First-principles data

Task: estimate the rev-vdW-DF2//r2SCAN+rVV10 result for Cl2 on amorphous SiO2 with 4.1 OH/nm² (coverage 0.69 × 10¹⁴ cm⁻², molecular state) (remark: the same calculation in r2SCAN+rVV10 missed its lab check; one small patch, and a learned potential made the glass; the surface is metastable, as it has a lower form).
Answer: binding energy to the surface (negative if bound) -0.42 eV

Task: estimate the RPBE-D3//r2SCAN+rVV10 result for XeF2 on the chlorinated (-111) surface of monoclinic HfO2, carrying 2.3 terminal and 6.9 bridging Cl per nm² (coverage 0.76 × 10¹⁴ cm⁻², molecular state) (remark: not checked against measurements; at best metastable, as a reacted form is lower in r2SCAN+rVV10).
Answer: binding energy to the surface (negative if bound) -0.24 eV

Task: estimate the optB88-vdW//rev-vdW-DF2 result for MoOF2_ads on molybdenum (321) (remark: the same calculation in rev-vdW-DF2 missed its lab check; some starts fell apart, so it may be short-lived).
Answer: ΔE_ads (negative for stable adsorption) -5.44 eV and energy of formation from Mo(s), HF(g), H2O(g) and H2(g) -4.36 eV

Q: What does rev-vdW-DF2//r2SCAN+rVV10 give for Si2Cl6 adsorbed on Si(110), with one H on each top Si atom (coverage 0.80 per nm², intact) (remark: not checked against measurements)?
A: The binding energy to the surface (negative if bound) is -0.38 eV.

Task: estimate the ωB97M-V//r2SCAN+rVV10 result for bis(N,N'-diisopropylacetamidinato)manganese adsorbed on hydroxylated α-Al2O3(0001), with 15.3 bridging OH per nm² (coverage 0.73 per nm², intact) (remark: not checked against measurements).
Answer: binding energy to the surface (negative if bound) -1.39 eV

Q: What does r2SCAN+rVV10//rev-vdW-DF2 give for CH3Cl on the mixed aluminum/nickel-terminated NiAl (110) surface (remark: the same calculation in rev-vdW-DF2 missed its lab check)?
A: The ΔE_ads (negative for stable adsorption) is -0.36 eV and the reaction energy to form it from the gases CH4, HCl and H2 is 0.59 eV.

Task: estimate the r2SCAN+rVV10 result for MoO2Cl2 adsorbed on hydroxylated wurtzite ZnO(0001), with 5.6 bridging OH per nm² (coverage 0.92 per nm², intact) (remark: not checked against measurements; partly dissociated, with a bond stretched by over 18%; the slab has an unscreened polarization field; a bond of the surface opens).
Answer: binding energy to the surface (negative if bound) -3.69 eV

Task: estimate the rev-vdW-DF2 result for H2Se adsorbed on TiN(111) with a full monolayer of NH at the next N lattice sites (coverage 1.08 × 10¹⁴ cm⁻², molecular state) (remark: not checked against measurements; an idealized termination).
Answer: binding energy to the surface (negative if bound) -0.22 eV

Q: What does vdW-DF2 give for adsorbed CH4 on bare Cu(111) (coverage 1.14 × 10¹⁴ cm⁻², molecular state) (remark: the same calculation in r2SCAN+rVV10 missed its lab check)?
A: The binding energy to the surface (negative if bound) is -0.12 eV.

Task: estimate the RPA@PBEsol//r2SCAN+rVV10 result for adsorbed H2O on bare Ru(0001) (coverage 0.99 × 10¹⁴ cm⁻², molecular state) (remark: this method missed its lab check).
Answer: binding energy to the surface (negative if bound) -0.46 eV

Q: What does r2SCAN+rVV10 give for SnCl4/C54-TiSi2(001), clean surface (coverage 0.64 × 10¹⁴ cm⁻², molecular state) (remark: not checked against measurements; partly dissociated, with a bond stretched by over 18%; the thin slab distorts; the surface is metastable, as it has a lower form; at best metastable, as a reacted form is lower in r2SCAN+rVV10)?
A: The binding energy to the surface (negative if bound) is -4.84 eV.

Task: estimate the RPA+rSE@PBEsol//r2SCAN+rVV10 result for SiH4 on Si0.5Ge0.5(100) with Si–OH and Ge–H on every dimer, arranged on alternate sides of the row (coverage 0.82 × 10¹⁴ cm⁻², molecular state) (remark: not checked against measurements; one random arrangement of the alloy).
Answer: binding energy to the surface (negative if bound) -0.31 eV